At the rev-vdW-DF2 level, As in place of one Al atom in the top plane of the Al/Sc-terminated Al3Sc(111) surface (remark: run without spin, though it may be magnetic) shows a height of As above the clean surface's top atoms of -0.05 Å, a displacement of As from the lattice site of 0.07 Å, a distance from As to the nearest Sc of 2.79 Å, a distance from As to the nearest Al of 2.96 Å, a Bader charge of As of -1.22 e and a largest displacement of a host atom of 0.11 Å.

According to rev-vdW-DF2, As_Mo in Mo(100) (site depth 3.0 Å) has a height of As above the clean surface's top atoms of -3.13 Å, a displacement of As from the lattice site of 0.10 Å, a distance from As to the nearest Mo of 2.69 Å, a Bader charge of As of -0.63 e and a largest displacement of a host atom of 0.06 Å.

At the rev-vdW-DF2 level, one arsenic atom incorporated substitutionally on the silicon sublattice of tetragonal MoSi<sub>2</sub> at 4.5 Å below the Mo/Si-terminated (110) surface shows a height of As above the clean surface's top atoms of -4.53 Å, a displacement of As from the lattice site of 0.01 Å, a distance from As to the nearest Mo of 2.59 Å, a distance from As to the nearest Si of 2.66 Å, a Bader charge of As of -0.44 e and a largest displacement of a host atom of 0.08 Å.

At the rev-vdW-DF2 level, one As-for-Al substitution 4.0 Å deep in Al<sub>3</sub>Ta(110) with Al termination shows a height of As above the clean surface's top atoms of -3.97 Å, a displacement of As from the lattice site of 0.01 Å, a distance from As to the nearest Ta of 2.59 Å, a distance from As to the nearest Al of 2.91 Å, a Bader charge of As of -1.12 e and a largest displacement of a host atom of 0.13 Å.